## Sr3VBr8 in C222
r²SCAN+U+rVV10 results
effective DOS N_v (T = 300 K): 6.4e+20 cm⁻³
energy separation to the next valence band of the same spin: 0.00 eV
E_VBM − E_VBM(opposite spin): 1.54 eV

## tetragonal CrHfN in P4/nmm, tetragonal
r²SCAN results
colour parameter L*: 75
color coordinate a*: -1
b* value: 2
CIE 1976 a,b chroma: 2